Calculations on an O atom (in CO; bonded to C) of reacted CO (inserted into a surface Si-N bond) on amorphous Si3N4 with 4.3 F and 4.3 NH per nm² (coverage 0.86 per nm²) with r2SCAN+rVV10 (remark: one small patch, and a learned potential made the glass; the surface is metastable, as it has a lower form; other products may be lower) yield a bond distance R(O–C) of 1.22 Å and a height z (z = 0 at the top heavy atom of the adsorbate-free surface) of 0.6 Å.
With r2SCAN+rVV10, we obtain for a surface O atom (bonded to C of the adsorbate; accepting an H bond from O; 0.6 Å above the adsorbate-free surface's top heavy atom) beside reacted CO (turned into CHO2 (with OH from the slab, on Ge)) on Ge(100)(2×1) with 0.5 ML OH and 0.5 ML H paired on each dimer, with OH confined to one side of the row (0.78 nm⁻² coverage) (remark: other products may be lower) a length of the O-C bond to the adsorbed species of 1.22 Å and a H-to-acceptor distance in the hydrogen bond received from oxygen of 1.95 Å.
With r2SCAN+rVV10, we obtain for an O atom (in C5O5W; bonded to C) of the adsorbed product of the step W(CO)6 → W(CO)5* + CO* on TiN(100) (clean surface) (0.86 nm⁻² coverage) (remark: the program warned about the relaxation's electronic state; the product may have lower forms) a bond distance R(O–C) of 1.15 Å and a height z (z = 0 at the top heavy atom of the adsorbate-free surface) of 6.4 Å.
With r2SCAN+rVV10, we obtain for an O atom (bonded to C and Hf, and to Ru of the surface) of intact adsorbed Hf(MeCp)2Me(OMe) on Ru(0001) (clean surface) (0.63 nm⁻² coverage) (remark: partly dissociated, with a bond stretched by over 18%; at best metastable, as a reacted form is lower) a bond distance R(O–C) of 1.41 Å, a bond distance R(O–Hf) of 1.97 Å, a d(O–Ru_surf) of 2.17 Å and a height z (z = 0 at the top heavy atom of the adsorbate-free surface) of 2.2 Å.